First-principles data

formula	theory	d_min(Zr–Si), adsorbate Zr to surface Si [angstrom]	nearest-neighbor distance from adsorbate Zr to surface Zr [angstrom]	d_min(Br–Zr), adsorbate Br to surface Zr [angstrom]	longest Zr–Br bond in the adsorbed species [angstrom]
ZrBr2 adsorbed on Si-terminated ZrSi2(021) (axes c < a < b)	rev-vdW-DF2	2.63	3.37	2.96	2.62